With vdW-DF2, we obtain for the (001) face of monoclinic Zr₃Sc₂C₄ [No. 12] (14.1 Å slab) (remark: doubtful: it includes the strain energy of another functional's geometry) a surface formation energy of 1.41 J/m2.

With MS-PBEl, we obtain for W3Mo2 [R-3m] a density of electronic states g(E) within roughly 0.2 eV on either side of the Fermi level of 0.471 states/eV per atom.

With HSE, we obtain for Nb incorporated on the Te sublattice (Nb_Te) in hexagonal TeO₃ [No. 182] (1/12 substitution) (remark: doubtful: it includes the strain energy of another functional's geometry) a ΔE_sub of -4.66 eV.

With GGA-PBEsol, we obtain for Cl incorporated on the I sublattice (Cl_I) (site 2 of 3) in triclinic La₆Ge₃I₅ [No. 2] (1/10 substitution) a ΔE_sub of -0.79 eV.